Calculated properties

compound  space group  system  experiment  method  remark  electron affinity (EA) [eV]
CuInTe2  P-4m2  sheet, 1 layer  -  r2SCAN+D3(BJ)  -  3.66
InN(11-20)  -  thickness t = 3.6 Å  InN (P63mc): electron affinity 5.8 eV (approximate)  PBE+D3(BJ)  -  4.34
LiBiI4(1 1 0)  Imma, #74  thickness t = 6.3 Å  -  DFT (PBE)  -  4.06
In2PBr  Pmn21  (100) surface, 4.1 Å film  -  PBEsol+D3(BJ)  -  3.96
ordered Sn0.5Ge0.5(0 0 1)  Pmma, #51  12.3-Å-thick slab passivated with hydrogen  -  DFT-LDA  -  4.41
LiZnP  -  (110)-cut slab, approximately 14 Å thick, with Ag on the outermost Li sites  -  r2SCAN meta-GGA  -  3.64
B3BiAsSb(11-20)  P3m1, #156  thickness t = 3.7 Å  -  HSE06 hybrid DFT  -  3.64
YNbO4  P2/c  (001) surface, 7.9 Å film  -  r2SCAN meta-GGA  -  3.47
Sb2Se3  Pnma, #62  nanosheet, 2L  Sb2Se3 (Pnma): electron affinity 4.15 eV  DFT-LDA  -  4.45
B1 LiCl(0 0 1)  -  thickness t = 15.4 Å  -  DFT-LDA  -  1.56
AlGaP2  P3m1  (11-20) surface, 5.8 Å film  -  DFT (PBE)  -  4.56
ordered PbS0.5Te0.5(11-20)  R-3m, #166  thickness t = 8.7 Å  -  HSE06 hybrid DFT  -  3.41
GaS  -  nanosheet  -  r2SCAN meta-GGA  -  3.75
MoSeTe  P6_3mc, #186  nanosheet, 2L  -  r2SCAN+rVV10  doubtful  5.04
ZnSnSb2  I-42d  (110) surface, 4.4 Å film  -  DFT (PBEsol)  -  4.33
Y2O3(0001)  R-3c, #167  thickness t = 7.5 Å  Y2O3 (Ia-3): electron affinity 1.84 eV  DFT-LDA  -  1.63
ordered Mg0.25Zn0.75O(0 1 0)  Cm, #8  thickness t = 8.1 Å  -  DFT (PBEsol)  -  4.21
ordered MoSe1.25S0.75  Cm, #8  nanosheet, 2L  -  HSE06@PBE  doubtful  3.51
alpha-cristobalite SiO2(1 0 0)  P4_32_12, #96  thickness t = 12.6 Å  SiO2 (phase not stated): electron affinity 0.9 eV  PBE+D3(BJ)  -  4.34
BiSbTe3  R3m, #160  nanosheet, 2L  -  HSE06 hybrid DFT  doubtful  4.27
B4N3P  P3m1  (11-20) surface, 4.0 Å film  -  r2SCAN meta-GGA  -  4.69
rock-salt BaSe  Fm-3m  (001) surface, 6.7 Å film  BaSe (cubic, Fm-3m): electron affinity 0.95 eV (298 K)  r2SCAN+D3(BJ)  -  1.84
ordered PbS0.5Se0.5(1 0 0)  Pmn2_1, #31  thickness t = 8.6 Å  -  DFT (PBE)  -  3.43
ordered Cs0.5K0.5Br(11-20)  R-3m, #166  thickness t = 5.0 Å  -  PW91  -  1.67
H4CdZnO4  P2/m, #10  nanosheet, 2L  -  rev-vdW-DF2  -  2.30
ZrS2(0 1 0)  P2_1/c, #14  thickness t = 9.5 Å  -  DFT (PBEsol)  -  3.39
PAsO4  Pnma, #62  nanosheet, layer number N = 1  -  PBE+D3(BJ)  -  4.33
MgGeN2(11-20)  P3m1, #156  thickness t = 6.4 Å  -  SCAN  -  3.97
ordered InP0.5As0.5(11-20)  R3m, #160  thickness t = 8.5 Å  -  DFT (PBEsol)  -  4.03
SnGeO4  Cmmm  (010) surface, 10.0 Å film  -  DFT (PBE)  -  6.31
GaP(1 1 0)  -  thickness t = 11.7 Å  electron affinity 3.45 eV (single crystal, (110) face, cleaved surface, approximate preliminary value, photoemission)  HSE06@PBE  -  3.93
WMoS3Se  Cm  sheet, 2 layers  -  rev-vdW-DF2  doubtful  4.87